{"compound": "ordered In0.5Al1.5O3", "space_group": "R32", "system": "-2% biaxial strain in the (0001) plane", "method": "PET-OMAD-S+D3(BJ) (machine-learned potential)", "energy relative to the unstrained structure [meV/atom]": 11.72, "mean in-plane normal stress in the tension-positive convention [GPa]": -10.31}
{"compound": "θ-aluminium oxide", "system": "+1.6% biaxial strain in the (001) plane, other dimensions held", "method": "CHGNet 0.3.0 (machine-learned potential)", "energy relative to the unstrained structure [meV/atom]": 5.494, "mean in-plane normal stress in the tension-positive convention [GPa]": 5.790}
{"compound": "Ti3Nb3Al2C4", "space_group": "P-3m1", "system": "+1% biaxial strain in the (0001) plane", "method": "MACE-MPA-0 (machine-learned potential)", "energy relative to the unstrained structure [meV/atom]": 3.421, "mean in-plane normal stress in the tension-positive convention [GPa]": 4.094}
{"compound": "GeSi2", "space_group": "C2/m", "system": "+3.6% uniaxial strain along [100], other dimensions held", "method": "GFN1-xTB (tight binding)", "energy relative to the unstrained structure [meV/atom]": 12.50, "uniaxial tensile stress (negative in compression) [GPa]": 4.666}
{"compound": "ordered Sn0.25Si0.75", "space_group": "P3m1", "system": "-1.6% biaxial strain in the (0001) plane", "method": "PW91", "energy relative to the unstrained structure [meV/atom]": 6.169, "mean in-plane normal stress in the tension-positive convention [GPa]": -2.623}
{"compound": "In3GaO6", "space_group": "R3", "system": "-3% biaxial strain in the (0001) plane, other dimensions held", "method": "PET-OMAD-S (machine-learned potential)", "energy relative to the unstrained structure [meV/atom]": 32.07, "mean in-plane normal stress in the tension-positive convention [GPa]": -15.38}
{"compound": "Ba2TiSnO6", "space_group": "P4/mmm", "system": "-2% biaxial strain in the (110) plane", "method": "rigid-ion Morse (force field)", "energy relative to the unstrained structure [meV/atom]": 8.894, "mean in-plane normal stress in the tension-positive convention [GPa]": -5.494}
{"compound": "ordered Sn0.5Si0.5O2", "space_group": "Cmmm", "system": "+0.5% biaxial strain in the (010) plane", "method": "PBEsol", "energy relative to the unstrained structure [meV/atom]": 1.018, "mean in-plane normal stress in the tension-positive convention [GPa]": 3.548}
{"compound": "ordered Si0.5Ge0.5O2", "space_group": "I41md", "system": "+1% uniaxial strain along [001]", "method": "PBEsol", "energy relative to the unstrained structure [meV/atom]": 1.353, "uniaxial tensile stress (negative in compression) [GPa]": 4.903}
{"compound": "A15 vanadium-gallium", "space_group": "Pm-3n", "system": "+5.4% shear strain between [001] and [110]", "method": "SevenNet-0 (machine-learned potential)", "energy relative to the unstrained structure [meV/atom]": 5.871, "shear stress σ_s [GPa]": 2.551}
{"compound": "ZrGe3O8", "space_group": "C222", "system": "-3% biaxial strain in the (100) plane, other dimensions held", "method": "rigid-ion Morse (force field)", "energy relative to the unstrained structure [meV/atom]": 33.18, "mean in-plane normal stress in the tension-positive convention [GPa]": -16.84}
{"compound": "silicon carbide", "space_group": "Amm2", "system": "+2% biaxial strain in the (001) plane", "method": "PBEsol", "energy relative to the unstrained structure [meV/atom]": 9.912, "mean in-plane normal stress in the tension-positive convention [GPa]": 7.168}